Calculated properties

Crystal, Case, Theory, Remark, min. harmonic freq. in the band [1/cm], Highest harmonic frequency in the band [1/cm], ν̃_harm (E ⊥ surface) [1/cm], Harmonic frequency ω as probed by a surface-parallel IR field [1/cm]
Si(111) with a full monolayer of OH groups in on-top sites, "band of the antisymmetric deformation of CH3 bonded to Si (6 modes per cell) at the reacting site after the step O-H* + SiMe3(NMe2) → O-SiMe3* + HNMe2, 1.2 nm² surface cell", r²SCAN+rVV10, an idealized termination; the product may have lower forms, 1434, 1472, 1467, 1453
alpha-cristobalite SiO2 (101) surface carrying 4.9 × 10¹⁴ single silanols/cm², "band of the bend of OH bonded to In (mixed with the torsion of OH bonded to Si; Si-O stretch of OH bonded to In and Si; 2 modes per cell) at the reacting site before the step In-O-H* + HfCl4 → In-O-HfCl3* + HCl (earlier: InMe3 binds at O-H and loses Me as CH4, then H2O replaces the grafted group's Me with OH, releasing CH4 (twice)), 1.6 nm² surface cell", r²SCAN+rVV10, such values missed their lab check in r2SCAN+rVV10, 845, 877, 846, 869